Calculated properties

HSE06 on r2SCAN geometries run on amorphous Ga-Zn oxide (Ga:Zn = 1:2), Zn atom (bonded to 4 O at 1.93 to 2.14 Å), defect-free, quenched sample 3 (remark: such values missed their lab check; a learned potential made the glass) finished: ⁶⁷Zn NMR quadrupolar coupling parameter C_Q = 18.9 MHz
r2SCAN meta-GGA run on non-crystalline In-Zn oxide of metal composition In:Zn = 1:5, Zn atom (bonded to 4 O; 3.52 Å from the defect) at an O vacancy holding one H (charge -1; as H on metal; the missing O was bonded to 2 In and 1 Zn; nearest metals In at 1.7 Å, Zn at 1.8 Å, In at 2.6 Å, Zn at 2.8 Å and In at 3.0 Å) (remark: such values missed their lab check; a learned potential made the glass; it may ionize in a larger cell; metals trap two of the electrons, and in HSE06 such forms are almost never as stable as charge +1) finished: ⁶⁷Zn NMR quadrupolar coupling parameter C_Q = 25.1 MHz, η (EFG) = 0.63